1. wurtzite carborundum, initial structure: wurtzite: r2SCAN (remark: doubtful: it includes the strain energy of another functional's geometry) energy relative to the P3m1 structure 3.87 meV/atom